Simulation summary

monoclinic Sc2Si2O7 (space group P21/c, No. 14) was studied in PBEsol, where its heat of formation equals -3.27 eV per atom.